DFT results

When Li2SiF6 (P312) is calculated with HSE06, on the structure from PBE0, the electronic permittivity in HSE06 is 1.87.